| formula | symmetry | case | method | remark | result |
|---|---|---|---|---|---|
| HfCuSiAs | P4/nmm | r2SCAN structure | r2SCAN meta-GGA | - | Sharvin conductance per unit area through the (001) plane 0.133 ×10¹⁵ S/m²; Sharvin conductance per unit area through the (100) plane 0.313 ×10¹⁵ S/m²; Sharvin conductance per unit area through the (110) plane 0.274 ×10¹⁵ S/m²; Sharvin conductance per unit area through the (101) plane 0.298 ×10¹⁵ S/m²; Sharvin conductance per unit area through the (111) plane 0.267 ×10¹⁵ S/m² |
| B2 YAg | - | r2SCAN-relaxed structure | DFT (PBEsol) | - | Sharvin conductance per unit area through the (001) plane 0.532 ×10¹⁵ S/m²; Sharvin conductance per unit area through the (110) plane 0.587 ×10¹⁵ S/m²; Sharvin conductance per unit area through the (111) plane 0.605 ×10¹⁵ S/m² |
| MgAu2Ga | P63/mmc | r2SCAN structure | LAK | - | Sharvin conductance per unit area through the (0001) plane 0.359 ×10¹⁵ S/m²; Sharvin conductance per unit area through the (10-10) plane 0.606 ×10¹⁵ S/m²; Sharvin conductance per unit area through the (11-20) plane 0.577 ×10¹⁵ S/m²; Sharvin conductance per unit area through the (10-11) plane 0.580 ×10¹⁵ S/m² |
| CaCu5-type YCu5 | P6/mmm | - | DFT (PBEsol) | not checked against measurements | Sharvin conductance per unit area through the (0001) plane 0.979 ×10¹⁵ S/m²; Sharvin conductance per unit area through the (10-10) plane 0.603 ×10¹⁵ S/m²; Sharvin conductance per unit area through the (11-20) plane 0.634 ×10¹⁵ S/m²; Sharvin conductance per unit area through the (10-11) plane 0.889 ×10¹⁵ S/m²; direction-averaged specific Sharvin conductance 0.784 ×10¹⁵ S/m² |
| C49 TiSi2 | Cmcm, no. 63 | relaxed using the r2SCAN functional, a the shortest axis and b the longest | HSE06 hybrid DFT | - | Sharvin conductance per unit area through the (111) plane 0.366 ×10¹⁵ S/m² |
| BaNi2Si2 | Cmcm | r2SCAN structure, axes b < a < c | DFT (PBEsol) | - | Sharvin conductance per unit area through the (001) plane 0.295 ×10¹⁵ S/m²; Sharvin conductance per unit area through the (100) plane 0.280 ×10¹⁵ S/m²; Sharvin conductance per unit area through the (010) plane 0.300 ×10¹⁵ S/m²; Sharvin conductance per unit area through the (110) plane 0.293 ×10¹⁵ S/m²; Sharvin conductance per unit area through the (101) plane 0.304 ×10¹⁵ S/m²; Sharvin conductance per unit area through the (011) plane 0.328 ×10¹⁵ S/m² |
| NbNiSi | Pnma, no. 62 | r2SCAN-relaxed structure, b < a < c | r2SCAN meta-GGA | - | Sharvin conductance per unit area through the (111) plane 0.392 ×10¹⁵ S/m² |
| TaFeP | Pnma, no. 62 | r2SCAN-relaxed structure, b < a < c | r2SCAN + spin-orbit coupling | - | Sharvin conductance per unit area through the (111) plane 0.199 ×10¹⁵ S/m² |
| CsCl-type CaHg | Pm-3m | r2SCAN structure | r2SCAN + spin-orbit coupling | - | Sharvin conductance per unit area through the (001) plane 0.516 ×10¹⁵ S/m²; Sharvin conductance per unit area through the (110) plane 0.619 ×10¹⁵ S/m²; Sharvin conductance per unit area through the (111) plane 0.684 ×10¹⁵ S/m² |
| Au2Be | I4/mmm, no. 139 | r2SCAN-relaxed structure | r2SCAN meta-GGA | - | Sharvin conductance per unit area through the (001) plane 0.846 ×10¹⁵ S/m²; Sharvin conductance per unit area through the (100) plane 0.870 ×10¹⁵ S/m²; Sharvin conductance per unit area through the (110) plane 0.842 ×10¹⁵ S/m²; Sharvin conductance per unit area through the (101) plane 0.860 ×10¹⁵ S/m²; Sharvin conductance per unit area through the (111) plane 0.859 ×10¹⁵ S/m² |
| lacunar spinel GaTa4Se8 | - | r2SCAN-relaxed structure | DFT (PBEsol) | - | Sharvin conductance per unit area through the (001) plane 0.161 ×10¹⁵ S/m²; Sharvin conductance per unit area through the (110) plane 0.153 ×10¹⁵ S/m²; Sharvin conductance per unit area through the (111) plane 0.147 ×10¹⁵ S/m² |
| BaSi | Cmcm, no. 63 | r2SCAN-relaxed structure, c < a < b | HSE06 hybrid DFT | - | Sharvin conductance per unit area through the (111) plane 0.104 ×10¹⁵ S/m² |
| Ca2Hg | Pnma, no. 62 | r2SCAN-relaxed structure, b < a < c | r2SCAN + spin-orbit coupling | - | Sharvin conductance per unit area through the (001) plane 0.180 ×10¹⁵ S/m²; Sharvin conductance per unit area through the (100) plane 0.197 ×10¹⁵ S/m²; Sharvin conductance per unit area through the (010) plane 0.382 ×10¹⁵ S/m²; Sharvin conductance per unit area through the (110) plane 0.353 ×10¹⁵ S/m²; Sharvin conductance per unit area through the (101) plane 0.199 ×10¹⁵ S/m²; Sharvin conductance per unit area through the (011) plane 0.355 ×10¹⁵ S/m² |
| YAlGe | Cmcm, no. 63 | relaxed using the r2SCAN functional, a the shortest axis and b the longest | LAK | - | Sharvin conductance per unit area through the (001) plane 0.338 ×10¹⁵ S/m²; Sharvin conductance per unit area through the (100) plane 0.459 ×10¹⁵ S/m²; Sharvin conductance per unit area through the (010) plane 0.273 ×10¹⁵ S/m²; Sharvin conductance per unit area through the (110) plane 0.439 ×10¹⁵ S/m²; Sharvin conductance per unit area through the (101) plane 0.411 ×10¹⁵ S/m²; Sharvin conductance per unit area through the (011) plane 0.331 ×10¹⁵ S/m² |
| Zr2CuSi4 | Cmcm, no. 63 | r2SCAN-relaxed structure, c < a < b | r2SCAN + spin-orbit coupling | - | Sharvin conductance per unit area through the (111) plane 0.334 ×10¹⁵ S/m² |
| LiCa2Si3 | Pnnm, no. 58 | r2SCAN-relaxed structure, c < a < b | HSE06 hybrid DFT | - | Sharvin conductance per unit area through the (001) plane 0.299 ×10¹⁵ S/m²; Sharvin conductance per unit area through the (100) plane 0.131 ×10¹⁵ S/m²; Sharvin conductance per unit area through the (010) plane 0.0384 ×10¹⁵ S/m²; Sharvin conductance per unit area through the (110) plane 0.0985 ×10¹⁵ S/m²; Sharvin conductance per unit area through the (101) plane 0.281 ×10¹⁵ S/m²; Sharvin conductance per unit area through the (011) plane 0.279 ×10¹⁵ S/m² |
| CaRh2Ge2 | I4/mmm, no. 139 | r2SCAN-relaxed structure | DFT (PBEsol) | - | Sharvin conductance per unit area through the (001) plane 0.492 ×10¹⁵ S/m²; Sharvin conductance per unit area through the (100) plane 0.376 ×10¹⁵ S/m²; Sharvin conductance per unit area through the (110) plane 0.376 ×10¹⁵ S/m²; Sharvin conductance per unit area through the (101) plane 0.399 ×10¹⁵ S/m²; Sharvin conductance per unit area through the (111) plane 0.384 ×10¹⁵ S/m² |
| ScPdSn | P-62c, no. 190 | r2SCAN-relaxed structure | HSE06 hybrid DFT | - | Sharvin conductance per unit area through the (0001) plane 0.221 ×10¹⁵ S/m²; Sharvin conductance per unit area through the (10-10) plane 0.105 ×10¹⁵ S/m²; Sharvin conductance per unit area through the (11-20) plane 0.105 ×10¹⁵ S/m²; Sharvin conductance per unit area through the (10-11) plane 0.172 ×10¹⁵ S/m² |
| Zr2Ir | I4/mcm, no. 140 | r2SCAN-relaxed structure | DFT (PBEsol) | the lattice has imaginary phonons at 295 K in one or more functionals | Sharvin conductance per unit area through the (001) plane 0.535 ×10¹⁵ S/m²; Sharvin conductance per unit area through the (100) plane 0.513 ×10¹⁵ S/m²; Sharvin conductance per unit area through the (110) plane 0.512 ×10¹⁵ S/m²; Sharvin conductance per unit area through the (101) plane 0.560 ×10¹⁵ S/m²; Sharvin conductance per unit area through the (111) plane 0.552 ×10¹⁵ S/m² |
| W2N | I41/amd, no. 141 | - | r2SCAN + spin-orbit coupling | not checked against measurements; the lattice has imaginary phonons at 295 K in one or more functionals | Sharvin conductance per unit area through the (001) plane 0.686 ×10¹⁵ S/m²; Sharvin conductance per unit area through the (100) plane 0.851 ×10¹⁵ S/m²; Sharvin conductance per unit area through the (110) plane 0.848 ×10¹⁵ S/m²; Sharvin conductance per unit area through the (101) plane 0.837 ×10¹⁵ S/m²; Sharvin conductance per unit area through the (111) plane 0.843 ×10¹⁵ S/m²; direction-averaged specific Sharvin conductance 0.817 ×10¹⁵ S/m² |
| YRu2Si2 | I4/mmm, no. 139 | - | TASK | not checked against measurements | Sharvin conductance per unit area through the (001) plane 0.658 ×10¹⁵ S/m²; Sharvin conductance per unit area through the (100) plane 0.508 ×10¹⁵ S/m²; Sharvin conductance per unit area through the (110) plane 0.486 ×10¹⁵ S/m²; Sharvin conductance per unit area through the (101) plane 0.539 ×10¹⁵ S/m²; Sharvin conductance per unit area through the (111) plane 0.491 ×10¹⁵ S/m²; direction-averaged specific Sharvin conductance 0.556 ×10¹⁵ S/m² |
| LaZnSn | P63/mmc | r2SCAN structure | r2SCAN + spin-orbit coupling | - | Sharvin conductance per unit area through the (0001) plane 0.0626 ×10¹⁵ S/m²; Sharvin conductance per unit area through the (10-10) plane 0.0940 ×10¹⁵ S/m²; Sharvin conductance per unit area through the (11-20) plane 0.0949 ×10¹⁵ S/m²; Sharvin conductance per unit area through the (10-11) plane 0.0944 ×10¹⁵ S/m² |
| Ti6O | P-31c, no. 163 | r2SCAN-relaxed structure | r2SCAN meta-GGA | - | Sharvin conductance per unit area through the (0001) plane 0.333 ×10¹⁵ S/m²; Sharvin conductance per unit area through the (10-10) plane 0.295 ×10¹⁵ S/m²; Sharvin conductance per unit area through the (11-20) plane 0.296 ×10¹⁵ S/m²; Sharvin conductance per unit area through the (10-11) plane 0.300 ×10¹⁵ S/m² |
| Heusler LiRhGa2 | - | - | r2SCAN (VASP) | not checked against measurements | Sharvin conductance per unit area through the (001) plane 0.924 ×10¹⁵ S/m²; Sharvin conductance per unit area through the (110) plane 0.891 ×10¹⁵ S/m²; Sharvin conductance per unit area through the (111) plane 0.922 ×10¹⁵ S/m²; direction-averaged specific Sharvin conductance 0.912 ×10¹⁵ S/m² |